DFT results

(101) surface of α-cristobalite SiO2 with 4.9 Q³ silanols/nm², band of the C-C stretch of CH3 bonded to C (mixed with the rock of CH3 bonded to C; the lower in wavenumber of 2 such; 4 modes per cell) at the reacting site after the step O-H* + Hf(NEt2)4 → O-Hf(NEt2)3* + HNEt2, 1.6 nm² cell by r2SCAN+rVV10 (remark: not checked against measurements; the product may have lower forms) -> integrated IR absorption intensity per cell, polarised along the surface normal 5.1 km/mol